According to PBEsol, CdMgCl4 in I-4, no. 82 has a ΔEf of -1.44 eV atom⁻¹.
At the r2SCAN level, HfZr3Se8 in Cmmm, no. 65 shows a mean atomic volume of 23.6 Å3/atom.
According to HSE06@PBE, Mg2Br3I in P3m1, no. 156 (at 1 GPa) has a computed Eg^dir of 4.006 eV.
According to r2SCAN, Ba2ZrNbO6 in P4/mmm, no. 123 (started as P4mm) has a density of states N(E) averaged over approximately EF ± 0.2 eV of 0.234 states/eV per atom and a total-energy difference E − E_P4/mmm of 0.00 meV atom⁻¹.